Calculated properties

Q: What does r²SCAN ΔSCF give for an O atom (neighbours Ga at 1.84 Å (which has 4 O), Zn at 1.91 Å (4 O), Zn at 1.91 Å (4 O); 3.47 Å from the defect) at an O vacancy holding one H (charge -1; as H on metal; the missing O was bonded to 2 Ga and 1 Zn; nearest metals In at 2.0 Å, In at 2.1 Å, In at 2.4 Å, Ga at 2.8 Å and Ga at 3.5 Å) in InGaZnO4 in the amorphous state (remark: not checked against measurements; a learned potential made the glass; it may ionize in a larger cell; metals trap two of the electrons, and in HSE06 such forms are almost never as stable as charge +1; without the cell's charged background, about 0.2 eV higher per unit of positive charge)?
A: The O 1s core-level shift (CLS) from the mean O binding energy in the pristine film is -0.46 eV.